Simulation summary

Q: What does DFT-r2SCAN give for B33 ZrAl?
A: The √⟨v_F²⟩ is 5.12 10⁵ m/s.

Q: What does r2SCAN+rVV10 give for β-HgS (F-43m)?
A: The volumetric mass density is 7.54 g cm⁻³, the energy relative to the most stable decomposition products is 42 meV atom⁻¹ and the E_coh per atom is 2.11 eV atom⁻¹.
As measured, HgS (F-43m) has a density of 7.73 g/cm³ (cubic, black, 293 K) and a cohesive energy of 95 kcal/mol (four-coordinate structure).